[PET-OMat-S+D3(BJ) (machine-learned potential)] tetragonal MgSnO2 (space group I4mm), (100)-plane biaxial strain: +0.5%: volume = 17 A^3/atom